{"formula": "NbSe2", "sg": "P63/mmc", "case": "scandium-for-niobium substitution (site 2 of 2), 1 out of 12", "xc": "SevenNet-l3i5 (machine-learned potential)", "remark": "doubtful: it includes the strain energy of another functional's geometry", "substitution energy E_sub [eV]": -1.12}
{"formula": "Ga4GeSb2Te", "sg": "I-42m", "case": "(100) facet, film thickness 6.0 Å", "xc": "HISS", "remark": "doubtful: it includes the strain energy of another functional's geometry", "γ_surf [J m-2]": 0.73}